Calculated properties

At the r²SCAN+rVV10 level, a surface Ta atom (bonded to H and 10 Ta; level with the adsorbate-free surface's top heavy atom; one of 2 alike) beside reacted HBr (split into Br (on Ta) and H (on Ta)) on clean Ta(110) surface (surface coverage 0.81 nm⁻²) (remark: other products may be lower) shows a length of the Ta–H bond of 2.01 angstrom, a shortest Ta-Ta bond distance of 2.76 angstrom and an upper end of the Ta–Ta bond-length range of 3.34 angstrom.